Simulation summary

We ran r2SCAN (VASP) on Ir substituting for Ru at an intrinsic stacking fault (ISF) on (111) in ruthenium [Fm3̄m, #225] (remark: this method missed its lab check) and found that its Δγ per 1% of sites (dilute random solution estimate) is 10.9 mJ/m².
We ran r2SCAN meta-GGA on substitutional Sn solute on the Ir site at a coherent (111) twin boundary in iridium [Fm3̄m, #225] (remark: this method missed its lab check) and found that its Δγ per 1% of sites (dilute random solution estimate) is -6.1 mJ/m².